First-principles data

We ran r2SCAN on Zn2Pd4Sr3 [C2/m] and found that its electrons per atom (filled shells, Pd 4d) is 9.6, its band centre from the Fermi level (filled shells, Pd 4d) is -2.90 eV, its electrons per atom (filled shells, Zn 3d) is 10 and its band centre from the Fermi level (filled shells, Zn 3d) is -7.25 eV.
When InGe2NbO8 [I-4m2] is calculated with r2SCAN, the electrons per atom (filled shells, Ge 4p) is 0.9, the band centre from the valence band top (filled shells, Ge 4p) is -3.83 eV, the electrons per atom (filled shells, Nb 4d) is 2.4, the band centre from the valence band top (filled shells, Nb 4d) is -3.58 eV, the electrons per atom (filled shells, O 2p) is 4.9 and the band centre from the valence band top (filled shells, O 2p) is -2.25 eV.
We ran r2SCAN on Pt2MnSr2 [Immm] and found that its electrons per atom (filled shells, Mn 3d) is 5.4, its band centre from the Fermi level (filled shells, Mn 3d) is -3.54 eV, its electrons per atom (filled shells, Pt 5d) is 9.3 and its band centre from the Fermi level (filled shells, Pt 5d) is -3.16 eV.
We ran r2SCAN on Co2Ca5N6 [C2/c] and found that its electrons per atom (filled shells, Co 3d) is 7.1, its band centre from the valence band top (filled shells, Co 3d) is -4.14 eV, its electrons per atom (filled shells, N 2p) is 4.5 and its band centre from the valence band top (filled shells, N 2p) is -2.73 eV.
We ran r²SCAN+rVV10 on Bi5Sn2In4 [C2/m] and found that its electrons per atom (filled shells, In 5s) is 1.4, its band centre from the Fermi level (filled shells, In 5s) is -4.85 eV, its electrons per atom (filled shells, In 5p) is 1.7, its electrons per atom (filled shells, Sn 5s) is 1.5, its band centre from the Fermi level (filled shells, Sn 5s) is -6.88 eV and its electrons per atom (filled shells, Sn 5p) is 2.4.
When Ga5MnSc2 [I4/mmm] is calculated with r2SCAN, the electrons per atom (filled shells, Sc 3d) is 2.1, the band centre from the Fermi level (filled shells, Sc 3d) is -2.11 eV, the electrons per atom (filled shells, Mn 3d) is 5.5, the band centre from the Fermi level (filled shells, Mn 3d) is -3.49 eV, the electrons per atom (filled shells, Ga 4s) is 1.1 and the band centre from the Fermi level (filled shells, Ga 4s) is -6.50 eV.
When C12H14O16Zn3 (zinc citrate dihydrate) [P-1] is calculated with r²SCAN+rVV10, the electrons per atom (filled shells, O 2p) is 4.8 and the band centre from the valence band top (filled shells, O 2p) is -3.60 eV.
When In2ZnTe2Se2 [P1] is calculated with r²SCAN+rVV10, the electrons per atom (filled shells, Zn 3d) is 10, the band centre from the valence band top (filled shells, Zn 3d) is -6.76 eV, the electrons per atom (filled shells, In 5s) is 1.1, the band centre from the valence band top (filled shells, In 5s) is -6.01 eV, the electrons per atom (filled shells, In 5p) is 1.7 and the electrons per atom (filled shells, Te 5s) is 1.8.
We ran r²SCAN+rVV10 on ordered TcSe0.5S1.5 [P-1] and found that its electrons per atom (filled shells, Tc 4d) is 5.7, its band centre from the valence band top (filled shells, Tc 4d) is -3.08 eV, its electrons per atom (filled shells, Se 4p) is 4.3, its band centre from the valence band top (filled shells, Se 4p) is -2.67 eV, its electrons per atom (filled shells, S 3p) is 4.3 and its band centre from the valence band top (filled shells, S 3p) is -3.80 eV.
We ran r2SCAN on Ca3Ru2Ge7 [Cmmm] and found that its electrons per atom (filled shells, Ru 4d) is 7.6, its band centre from the Fermi level (filled shells, Ru 4d) is -2.57 eV, its electrons per atom (filled shells, Ge 4s) is 1.5, its band centre from the Fermi level (filled shells, Ge 4s) is -8.54 eV, its electrons per atom (filled shells, Ge 4p) is 2.9 and its band centre from the Fermi level (filled shells, Ge 4p) is -3.00 eV.
When SnSc2MnO6 [R3] is calculated with r²SCAN+U, the electrons per atom (filled shells, Mn 3d) is 5.2, the band centre from the valence band top (filled shells, Mn 3d) is -2.19 eV, the electrons per atom (filled shells, Sc 3d) is 1.2, the band centre from the valence band top (filled shells, Sc 3d) is -3.72 eV, the electrons per atom (filled shells, Sn 5s) is 0.6 and the band centre from the valence band top (filled shells, Sn 5s) is -7.35 eV.
We ran r²SCAN+U on SrCoCmO4 [I4mm] and found that its electrons per atom (filled shells, Co 3d) is 7.1, its band centre from the valence band top (filled shells, Co 3d) is -2.73 eV, its electrons per atom (filled shells, Cm 6d) is 1.2, its band centre from the valence band top (filled shells, Cm 6d) is -2.76 eV, its electrons per atom (filled shells, Cm 5f) is 7.1 and its band centre from the valence band top (filled shells, Cm 5f) is -1.02 eV.
When AgRh3Mg4 [I4/mmm] is calculated with r2SCAN, the electrons per atom (filled shells, Rh 4d) is 8.9, the band centre from the Fermi level (filled shells, Rh 4d) is -1.80 eV, the electrons per atom (filled shells, Ag 4d) is 9.9 and the band centre from the Fermi level (filled shells, Ag 4d) is -5.44 eV.
When Sn2P5O15 [Pc] is calculated with r2SCAN, the electrons per atom (filled shells, Sn 5s) is 1.5, the band centre from the valence band top (filled shells, Sn 5s) is -4.08 eV, the electrons per atom (filled shells, Sn 5p) is 1.0, the band centre from the valence band top (filled shells, Sn 5p) is -5.33 eV, the electrons per atom (filled shells, P 3p) is 1.0 and the band centre from the valence band top (filled shells, P 3p) is -7.14 eV.
We ran r2SCAN on Mg5Al2 [Ibam] and found that its electrons per atom (filled shells, Al 3p) is 3.7 and its band centre from the Fermi level (filled shells, Al 3p) is -2.32 eV.
We ran r²SCAN+rVV10 on NdCe2Rb3S6 [C2/m] and found that its electrons per atom (filled shells, S 3p) is 4.9 and its band centre from the valence band top (filled shells, S 3p) is -3.06 eV.